Computed values

Compound	Case	Theory	Remark	Result
a 4-layer stack of WSe2 in AbA BcB AbA BcB stacking	sites lettered from the bottom, anions in capitals, doped by two symmetric gates, carriers at 300 K, atoms held fixed	rev-vdW-DF2 with spin-orbit coupling	not checked against measurements; rough if the carriers fill a light pocket	E_F − E_VBM at a hole doping of 3×10¹³ cm⁻² -54 meV; E_F − E_VBM at a hole doping of 1×10¹³ cm⁻² 0 meV; E_F − E_VBM at a hole doping of 0.3×10¹³ cm⁻² 41 meV; E_F relative to the CBM (n_s = 0.3×10¹³ cm⁻²) -44 meV; E_F relative to the CBM (n_s = 1×10¹³ cm⁻²) -6 meV; E_F relative to the CBM (n_s = 3×10¹³ cm⁻²) 38 meV
3-layer stack of BN in Ab Bc Ab stacking	stacking order: bottom → top, anions: uppercase, doping: symmetric dual gate, carrier temperature: 300 K, geometry: fixed	r2SCAN+rVV10	not checked against measurements; rough if the carriers fill a light pocket	E_F − E_VBM at a hole doping of 3×10¹³ cm⁻² -5 meV; E_F − E_VBM at a hole doping of 1×10¹³ cm⁻² 31 meV; E_F − E_VBM at a hole doping of 0.3×10¹³ cm⁻² 64 meV